- clean Ru(0001) surface, surface Ru atom (bonded to H and 9 Ru; level with the adsorbate-free surface's top heavy atom; one of 2 alike) beside the adsorbed product of the step Cu(acac)2 → Cu(acac)* + acac*, coverage 0.99 per nm²: r2SCAN ΔSCF on r2SCAN+rVV10 geometries (remark: its lab check passed, but had no case like this; the product may have lower forms) Ru 3d5/2 binding energy (referenced to the Fermi level, calibrated to one measured line) 279.65 eV, XPS chemical shift of Ru 3d5/2 from the substrate component -0.35 eV, Ru 3d5/2 initial-state shift vs. the substrate line -0.29 eV, screening component of the substrate-referenced ruthenium 3d5/2 binding-energy shift -0.06 eV
- pristine RuAl (110) facet, surface Ru atom (bonded to 6 Al and 4 Ru, and to 2 C of the adsorbate; 0.1 Å above the adsorbate-free surface's top heavy atom; one of 2 alike) beside intact adsorbed HfCp(NMe2)3, coverage 1.00 per nm²: RPBE ΔSCF on r2SCAN+rVV10 geometries (remark: its lab check passed, but had no case like this; partly dissociated, with a bond stretched by over 18%; its calibration, in a metal, may not carry over; at best metastable, as a reacted form is lower) Ru 3d5/2 binding energy (referenced to the Fermi level, calibrated to one measured line) 278.95 eV